wurtzite aluminium nitride, Li_Al, net spin 3 μB at charge +1 and 2 μB at charge 0, in a metastable form at charge 0 by r²SCAN (remark: the spin is unsure; this method missed its lab check) → E(+/0) - E_VBM 0.06 eV, E_CBM - E(+/0) 4.84 eV
ionization of [Pt(C3H4N2)(H2O)3]²⁺ in water to H⁺ and the conjugate base [Pt(C3H4N2)(OH)(H2O)2]⁺, ligand, in any protonation state: imidazole by PBE0-D3(BJ)/SMD//B3LYP-D4 with no outer waters and a literature proton hydration energy (remark: the same calculation in ωB97M-V/SMD missed its lab check; the method's mean absolute error on like measurements is 4.1 log units) → −log Ka at 25 °C -0.1
Cu(acac)2 adsorbed on Al-terminated θ-CuAl2(001) precovered with 16.4 H per nm², 1.83 nm² cell, acac: acetylacetonate by rev-vdW-DF2 (remark: the surface itself rearranges; the layer rearranges into a higher form than its reference, and a lower one may exist; may include a further rebuilding of the surface) → minimum Cu(ads)-Cu(surf) bond distance 2.34 Å, d(Cu_ads–Al_surf), shortest 2.56 Å, d(O_ads–Al_surf), shortest 1.85 Å, maximum C–C bond distance in the adsorbate 1.49 Å, longest Cu-O bond length in the adsorbate 2.23 Å, longest C-O bond length in the adsorbate 1.32 Å
clean Ru(0001), band of the scissor of CH2 bonded to C and Ru (mixed with the antisymmetric deformation of CH3 bonded to Pt; C-C stretch of CH2 bonded to C and Ru; one mode per cell) at the reacting site after the step Pt(MeCp)Me3 → C9H15Pt* + H* (Pt(MeCp)Me3 dissociates at a C-H bond of the ring's methyl), 1.0 nm² cell by rev-vdW-DF2 (remark: not checked against measurements; the product may have lower forms) → infrared intensity per cell for polarization perpendicular to the surface 0.8 km/mol
amorphous Ga-Zn mixed oxide with a molar Ga-to-Zn ratio of 1:5, Zn atom (bonded to 4 O; 3.82 Å from the defect) at interstitial H (charge -1; as a hydroxyl; nearest metals Zn at 2.3 Å, Zn at 2.5 Å, Zn at 2.8 Å, Zn at 3.0 Å and Zn at 3.4 Å) by r²SCAN (remark: such values missed their lab check; a learned potential made the glass; metals trap two of the electrons, and in HSE06 such forms are almost never as stable as charge +1; includes a lasting rearrangement of the glass) → zinc-67 quadrupolar coupling C_Q -18.6 MHz, η (EFG) 0.74
an O vacancy with added Cl near the interface of orthorhombic HfO2(100) on amorphous SiO2, 0.3 Å into the orthorhombic HfO2 from interface 1 by HSE06 (remark: one site in one model; a metastable level; includes a wider rearrangement of the stack; this method missed its lab check) → ε(+2/+1) − E_VBM (orthorhombic HfO2) 0.71 eV, ε(+1/0) − E_VBM (orthorhombic HfO2) 5.20 eV, ε(0/-1) − E_VBM (orthorhombic HfO2) 3.60 eV
bare wurtzite ZnO(10-10), Cl atom (bonded to 2 Zn of the surface) of the adsorbed product of the step SiCl3* → SiCl2* + Cl* (earlier: Si2Cl6 dissociates at its bond to SiCl3; SiCl3 = trichlorosilyl), coverage 0.75 per nm² by HSE06 ΔSCF on r²SCAN+rVV10 geometries (remark: its lab check passed, but had no case like this; the product may have lower forms) → Cl 2p3/2 BE (vs. E_vac of the adsorbate-free surface, one-point calibration to experiment) 203.35 eV
diamond (carbon), Si_C–Al_C pair, in its lowest form at each charge by HSE06 (remark: the pair may not be bound) → E_f(strained) − E_f(unstrained) for q = -1 at EF = E_VBM, hydrostatic ΔV/V0 = -1.5% 858 meV, E_f(strained) − E_f(unstrained) for q = -1 at EF = E_VBM, hydrostatic ΔV/V0 = +1.5% -842 meV, formation energy shift for q = -1 at EF = EV under -2% in-plane biaxial strain on (001), energetically preferred orientation 1862 meV, formation energy shift for q = -1 at EF = EV under +2% in-plane biaxial strain on (001), energetically preferred orientation -2230 meV, formation energy at -1% strain under [110] uniaxial stress relative to the unstrained crystal, charge state -1, energetically most favourable orientation, Fermi level at the valence band maximum 410 meV, formation energy at +1% strain under [110] uniaxial stress relative to the unstrained crystal, charge state -1, energetically most favourable orientation, Fermi level at the valence band maximum -586 meV